First-principles data

[DFT-r2SCAN] crystalline Mo₃Ir/a-HfO₂ gate stack, with 4.5 O/nm² at the interface (remark: a learned potential made the glass; this method failed its lab check): effective metal work function = 4.446 eV